Calculated properties

We ran r2SCAN+rVV10 on one Ne atom in amorphous organosilicate dielectric (SiCOH) with a CH$_2$ bridge fraction of 0.25 (model composition Si$_{32}$C$_{16}$O$_{48}$H$_{32}$) (saddle point at one cell's bottleneck, ring of 8 Si + 2 C + 6 O, center 1.51 Å from the closest atom of the pristine glass, closest contact d(Ne–H) = 2.34 Å) (remark: the glass is a bond-switching model) and found that its q$_{Bader}$(Ne) is -0.03 e, its maximum displacement d$_{max}$ of any glass atom is 0.95 angstrom and its deformation energy of the glass is 0.15 eV. We ran r2SCAN+rVV10 on one Ne atom in H-containing amorphous SiBCN (8 at.% H, simulated as Si$_{28}$B$_{24}$N$_{54}$C$_8$H$_{10}$) (static structure, most stable location in one simulation box, center-to-nearest-atom distance in undisturbed glass: 3 Å, shortest contact: Ne···H 3.00 Å) (remark: the glass is a bond-switching model) and found that its q$_{Bader}$(Ne) is -0.02 e, its maximum displacement d$_{max}$ of any glass atom is 0.01 angstrom and its deformation energy of the glass is 0.00 eV. We ran r2SCAN+rVV10 on one Ne atom in a-HfSiO$_4$ (transition state for passage through the bottleneck of one cell (ring of 3 Hf, 4 Si and 7 O), centred 1.46 Å from the nearest atom of the undeformed glass, tightest contact Ne to O at 2.32 Å) (remark: a learned potential made the glass; the top is approximate, as no saddle converged) and found that its q$_{Bader}$(Ne) is -0.04 e, its maximum displacement d$_{max}$ of any glass atom is 0.86 angstrom and its deformation energy of the glass is 0.73 eV.